[DFT (r2SCAN)] Cu2SnTeSe2 (space group Imm2, no. 44): mean atomic volume = 25.0 Å3/atom
[hybrid DFT (HSE06)] Ga2SiSe (space group I-42d, no. 122): magnetization M = 0.00 μ_B/atom
[r2SCAN+rVV10] TaNiGe (space group Pnma): compression modulus = 224 GPa
[a model fitted to full electron-phonon transport (PBEsol, on bands fitted to HSE06's)] KNdO2 (space group R-3m, no. 166): maximum n-type power factor (direction-averaged, from a model fitted to full matrix elements) = 6.7 μW/(cm K²)
[hybrid DFT (HSE06)] Cu2InAlO4 (space group P-3m1, no. 164): calculated Eg^dir = 3.37 eV
[phonons at Γ and the response to a field (r2SCAN+rVV10)] Ag2SnSe2S (space group Cmc21): static dielectric constant εs (AMSET input) = 12.4, effective POP energy = 22 meV
[r2SCAN+U] TlMnF4 (space group C2/c): mean atomic volume = 15.1 Å3/atom
[a model fitted to full electron-phonon transport (PBEsol, on bands fitted to HSE06's, with spin-orbit coupling)] MgCd3Se4 (space group I-42m), carriers: holes: peak directionally averaged thermoelectric power factor for holes, predicted by a model fit to full matrix elements = 8.9 μW/(cm K²)
[DFT (r2SCAN)] Hf2NiGe (space group P21/m): mean atomic volume = 17.3 Å3/atom
[rev-vdW-DF2] PaCF (space group C2/m, no. 12): density = 10.25 g/cm^3, formation energy ΔEcp relative to the most competing phases = 12 meV/atom, DOS(EF) = 0.87 per eV per atom
[DFT (r2SCAN)] NaNi4H8 (space group I-4m2, no. 119): magnetization M = 0.00 μ_B/atom
[DFT (r2SCAN)] Ba4Pb3BiO12 (space group P2/m, no. 10): density = 8.17 g/cm^3, formation energy ΔEcp relative to the most competing phases = -2 meV/atom, cohesive energy = 4.60 eV/atom, DOS(EF) = 0.05 per eV per atom [observed: BaPb0.75Bi0.25O3 (alloy, I4/mcm): density = 8.24 g/cm³]
[DFT-PBEsol] NiAs-type ScTe, compare: elements: volume calculated with the PBEsol functional = 24.54 Å3/atom, formation energy calculated with the PBEsol functional = -1.231 eV/atom
[DFT (r2SCAN)] chalcopyrite ZnSiAs2 (remark: the doped crystal may be unstable): r2SCAN electron-phonon coupling constant λ at a doping of 0.1 electrons per atom = 0.80, ω_log (r2SCAN, electron doping of 0.1 e/atom) = 13.8 meV, anisotropic Tc at a doping of 0.1 electrons per atom (r2SCAN) = 7.1 K, r2SCAN superconducting transition temperature at a doping of 0.1 electrons per atom = 6.9 K
[DFT (r2SCAN)] YRhSn (space group P-62m, no. 189): mean atomic volume = 20.9 Å3/atom
[strained cells' levels (r2SCAN, without spin-orbit coupling)] BaSrMgP2 (space group Cmc21): deformation potential Ξ of the conduction band = 3.4 eV